Crystal & Space group & System & Theory & Result \\
\hline
CuAu-ordered InGaP2 & P-4m2 & -1% biaxial strain in the (001) plane & GGA-PBE & lowest zone-center optical phonon frequency (negative if imaginary) 79.92 cm⁻¹ \\
Eu4Ag3InAs4 & P-6m2 & at 1 GPa & LDA & (V − V$_{0}$)/V$_{0}$ -1.677 % \\
ZrSiC2 & Cm & - & GGA-PBEsol & direction-averaged hole mass m$_{h}$ (harmonic mean) 0.498 m₀ \\
cubic In$_{14}$Co$_{7}$Gd$_{9}$ & Fm$\bar{3}$m & - & PBE+U & heat of formation -0.28 eV atom⁻¹ \\